Within DFT-r2SCAN, ScHf5Zn6 (space group Immm) is found to have a permittivity at 633 nm (ε1) of 4.0 and a permittivity at 633 nm (ε2) of 25. Y4C2BiS (space group P-6m2) was studied in DFT-r2SCAN, where its permittivity at 633 nm (ε1) equals 4.9 and its permittivity at 633 nm (ε2) equals 9.4. ordered Nb7W0.5Mo0.5 (space group Cmmm) was studied in DFT-r2SCAN, where its permittivity at 633 nm (ε1) equals -2.8 and its permittivity at 633 nm (ε2) equals 22. Within DFT-r2SCAN, L21 TbAu2In is found to have a permittivity at 633 nm (ε1) of -18 and a permittivity at 633 nm (ε2) of 11. Within DFT-r2SCAN, Ta4C3 (space group R3m) is found to have a permittivity at 633 nm (ε1) of 0.82 and a permittivity at 633 nm (ε2) of 26. W3Ni2N (space group P4_132) was studied in DFT-r2SCAN, where its permittivity at 633 nm (ε1) equals 8.3 and its permittivity at 633 nm (ε2) equals 33. LiEu2H4 (space group I4/mmm) was studied in DFT-r2SCAN, where its permittivity at 633 nm (ε1) equals 3.9 and its permittivity at 633 nm (ε2) equals 7.4. Within DFT-r2SCAN, Sr2Ir4AlSi3 (space group P-4m2) is found to have a permittivity at 633 nm (ε1) of -1.7 and a permittivity at 633 nm (ε2) of 16. Within DFT-r2SCAN, Ho2Au2In (space group P4/mbm) is found to have a permittivity at 633 nm (ε1) of -9.3 and a permittivity at 633 nm (ε2) of 15. RhZn4Ga (space group C2/c) was studied in DFT-r2SCAN, where its permittivity at 633 nm (ε1) equals 0.88 and its permittivity at 633 nm (ε2) equals 29. Ca2Au9Bi (space group R-3m) was studied in DFT-r2SCAN, where its permittivity at 633 nm (ε1) equals -7.5 and its permittivity at 633 nm (ε2) equals 19. Within DFT-r2SCAN, MgRuGe4 (space group I4/mcm) is found to have a permittivity at 633 nm (ε1) of 11 and a permittivity at 633 nm (ε2) of 25. Y2CuGa2Ge (space group P-6m2) was studied in DFT-r2SCAN, where its permittivity at 633 nm (ε1) equals 0.25 and its permittivity at 633 nm (ε2) equals 14. Zr6SnN (space group R-3) was studied in DFT-r2SCAN, where its permittivity at 633 nm (ε1) equals 2.3 and its permittivity at 633 nm (ε2) equals 22. Within DFT-r2SCAN, Ni3Rh4Si (space group I4/mmm) is found to have a permittivity at 633 nm (ε1) of -7.5 and a permittivity at 633 nm (ε2) of 26. Within r2SCAN+rVV10, Sr3Pd2As3 (space group Cmcm) is found to have a permittivity at 633 nm (ε1) of 11 and a permittivity at 633 nm (ε2) of 10. Within DFT-r2SCAN, YNi2Ge2 (space group P4/nmm) is found to have a permittivity at 633 nm (ε1) of -3.9 and a permittivity at 633 nm (ε2) of 11. Within DFT-r2SCAN, La3PdPt2Sn3 (space group P-62m) is found to have a permittivity at 633 nm (ε1) of -2.5 and a permittivity at 633 nm (ε2) of 21. Within DFT-r2SCAN, MgAuP (space group P3m1) is found to have a permittivity at 633 nm (ε1) of 6.4 and a permittivity at 633 nm (ε2) of 4.5. Within DFT-r2SCAN, Ti2Ni9Pt (space group P4/mmm) is found to have a permittivity at 633 nm (ε1) of -0.35 and a permittivity at 633 nm (ε2) of 31. TiTaAl (space group Pnma) was studied in DFT-r2SCAN, where its permittivity at 633 nm (ε1) equals 5.1 and its permittivity at 633 nm (ε2) equals 25. Within DFT-r2SCAN, V3Cu2 (space group I4/mmm) is found to have a permittivity at 633 nm (ε1) of 4.1 and a permittivity at 633 nm (ε2) of 29. Within DFT-r2SCAN, Y2PtAl6Ge4 (space group R-3m) is found to have a permittivity at 633 nm (ε1) of 13 and a permittivity at 633 nm (ε2) of 24. Au4In (space group Imma) was studied in DFT-r2SCAN, where its permittivity at 633 nm (ε1) equals -16 and its permittivity at 633 nm (ε2) equals 16. Cu2PdSnSe4 (space group I-42m) was studied in DFT-r2SCAN, where its permittivity at 633 nm (ε1) equals 0.67 and its permittivity at 633 nm (ε2) equals 5.2. ScZr2Ni2 (space group C2/m) was studied in DFT-r2SCAN, where its permittivity at 633 nm (ε1) equals -0.59 and its permittivity at 633 nm (ε2) equals 19. Zr5Ga2Se2 (space group Cmce) was studied in DFT-r2SCAN, where its permittivity at 633 nm (ε1) equals 2.9 and its permittivity at 633 nm (ε2) equals 16. Y2Pt4InSi3 (space group P-4m2) was studied in DFT-r2SCAN, where its permittivity at 633 nm (ε1) equals -1.7 and its permittivity at 633 nm (ε2) equals 11. Sr3Au4 (space group R-3) was studied in DFT-r2SCAN, where its permittivity at 633 nm (ε1) equals -0.32 and its permittivity at 633 nm (ε2) equals 12. Ni5Al3 (space group Cmmm) was studied in DFT-r2SCAN, where its permittivity at 633 nm (ε1) equals -9.4 and its permittivity at 633 nm (ε2) equals 19. Within DFT-r2SCAN, RhPdBi2 (space group P-3m1) is found to have a permittivity at 633 nm (ε1) of -11 and a permittivity at 633 nm (ε2) of 17. HfIrPdGa (space group I-4m2) was studied in DFT-r2SCAN, where its permittivity at 633 nm (ε1) equals 6.9 and its permittivity at 633 nm (ε2) equals 29.